First-principles data

| compound | case | method | remark | removal energy (at the easiest site found, with any ligands taken from the surface) [eV] |
|---|---|---|---|---|
| CoSi2(111) with Si–Co–Si trilayer termination and 3.6 Br atoms nm⁻² adsorbed on the initially clean surface | removal of one surface atom as CoBr3(g), cell area 1.10 nm² | r2SCAN+rVV10 | not checked against measurements; an upper bound | 5.63 |
| Si(100)-p(2×2) + 1.7 I/nm², adsorbed on the bare buckled-dimer surface | removal of one surface atom as SiI(g), cell area 1.18 nm² | RPBE//r2SCAN+rVV10 | not checked against measurements; an upper bound | 4.88 |
| H-terminated Ge(100)-(2×1), one H per dimer atom, after substituting F for 4.7 H per nm² | removal of one surface atom as GeF4(g), cell area 1.28 nm² | r2SCAN+rVV10 | not checked against measurements; an upper bound | 3.87 |
| initially clean TiO2-ended tetragonal SrTiO3(001) slab in which 5.0 O nm⁻² have each been replaced by 2 Br | removal of one surface atom as SrBr2(g), cell area 1.21 nm² | RPBE//r2SCAN+rVV10 | not checked against measurements; a rebuilt layer, which a real surface needn't reach; an upper bound | 0.30 |
| TaN(100) slab (cubic polymorph), initially bare, with O surface coverage of 15.6 atoms per square nanometre | removal of one surface atom as TaO2(g), cell area 0.77 nm² | r2SCAN+rVV10 | not checked against measurements; a rebuilt layer, which a real surface needn't reach; an upper bound; r2SCAN+rVV10's magnetism here may be an artefact; the slab may be too thin; the starting surface has a lower form | 8.56 |
| 4H-SiC(11-20), clean before adsorbing 22.4 H nm⁻² | removal of one surface atom as CH4(g), cell area 1.07 nm² | RPBE//r2SCAN+rVV10 | not checked against measurements; a rebuilt layer, which a real surface needn't reach; an upper bound | 2.21 |
| diamond(111), with one H on each top C atom, after replacing 13.7 H per nm² by Cl | removal of one surface atom as CCl2(g), 0.88 nm² cell | HSE06//r2SCAN+rVV10 | not checked against measurements; an upper bound; this coverage is unstable against its neighbours, or a lower structure was missed | 3.67 |
| HBr-adsorbed Cu2O(111) (surface density 9.7 HBr nm⁻², no preadsorbed species) | removal of one surface atom as CuBr(g), cell area 1.24 nm² | rev-vdW-DF2//r2SCAN+rVV10 | not checked against measurements; a rebuilt layer, which a real surface needn't reach; an upper bound | 2.35 |
| F-adsorbed GaAs(110) (θ = 4.4 F/nm², initially adsorbate-free surface) | removal of one surface atom as GaF3(g), cell area 1.35 nm² | RPBE//r2SCAN+rVV10 | not checked against measurements; a rebuilt layer, which a real surface needn't reach; an upper bound | 2.35 |
| Au(111) at zero adsorbate coverage | removal of one surface atom as Au(g), cell area 0.87 nm² | r2SCAN+rVV10 | not checked against measurements; an upper bound | 4.62 |
| rearranged form of fluorinated β-Ga2O3(010), with terminal F and bridging F, after replacing 2.2 O per nm² by 2 F each | removal of one surface atom as GaF3(g), 1.37 nm² cell | HSE06//r2SCAN+rVV10 | not checked against measurements; a rebuilt layer, which a real surface needn't reach; an upper bound | 3.53 |
| F-adsorbed InP(110) (θ = 20.4 F/nm², initially adsorbate-free surface) | removal of one surface atom as InF(g), cell area 1.47 nm² | HSE06//r2SCAN+rVV10 | not checked against measurements; a rebuilt layer, which a real surface needn't reach; an upper bound | 3.81 |
| C54-TiSi2(001), restructured from the clean surface, after adsorbing 11.5 O per nm² | removal of one surface atom as SiO(g), cell area 1.57 nm² | RPBE//r2SCAN+rVV10 | not checked against measurements; a rebuilt layer, which a real surface needn't reach; an upper bound; r2SCAN+rVV10's magnetism here may be an artefact | 3.33 |
| initially clean α-Al2O3(1-102) slab in which 1.6 oxygen atoms per nm² have each been exchanged for 2 F | removal of one surface atom as AlF3(g), cell area 1.22 nm² | r2SCAN+rVV10 | not checked against measurements; a rebuilt layer, which a real surface needn't reach; an upper bound | 7.13 |
| O adsorbed on clean Ir(100), coverage 13.6 nm⁻² | removal of one surface atom as IrO3(g), cell area 1.18 nm² | r2SCAN+rVV10 | not checked against measurements; an upper bound | 4.60 |
| GaN (10-10) slab with every top Ga bonded to one F and every top N to one H, after 4.1 N/nm² were exchanged, each N for 3 F | removal of one surface atom as GaF3(g), cell area 0.99 nm² | RPBE//r2SCAN+rVV10 | not checked against measurements; an upper bound | 0.89 |